Computed values

Q: What does rVV10 give for a nanosheet of ordered BiSbS$_{1.5}$Te$_{1.5}$ [Pm, #6] (layer number N = 1)?
A: The E$_{vac}$ − E$_{VBM}$ is 5.50 eV.

Task: estimate the DFT (PBEsol) result for anatase-type zirconia (110) [I4$_{1}$/amd, #141] (thickness t = 7.1 Å).
Answer: E$_{vac}$ − E$_{VBM}$ 5.90 eV

Q: What does DFT (PBEsol) give for the (100) face of Pb$_{2}$FeTaO$_{6}$ (lead iron tantalate) [I4/m, #87] (thickness t = 5.6 Å) (remark: not the ground state)?
A: The E$_{vac}$ − E$_{VBM}$ is 3.94 eV.

Task: estimate the DFT (PBEsol) result for F$_{3}$Nb$_{2}$O$_{2}$ (001) [C2/c, #15] (thickness t = 10.7 Å).
Answer: E$_{vac}$ − E$_{VBM}$ 4.22 eV

Task: estimate the HSE06 hybrid DFT result for Ge$_{5}$Si (001) [C2/m, #12] (10.2 Å film with H-terminated surfaces).
Answer: E$_{vac}$ − E$_{VBM}$ 5.03 eV

Task: estimate the rev-vdW-DF2 result for Mg$_{2}$N$_{2}$Zn (110) [I4/mmm, #139] (thickness t = 13.3 Å).
Answer: E$_{vac}$ − E$_{VBM}$ 4.56 eV

Task: estimate the r2SCAN meta-GGA result for a film with its surfaces parallel to the (010) planes of Al$_{2}$GaN$_{3}$ (~14 Å slab cut parallel to the {110} planes of the cubic parent structure).
Answer: E$_{vac}$ − E$_{VBM}$ 6.01 eV

Task: estimate the vdW-DF2 result for a sheet of Bi5SbS2Te7 [Cm] (2 layers).
Answer: E$_{vac}$ − E$_{VBM}$ 5.55 eV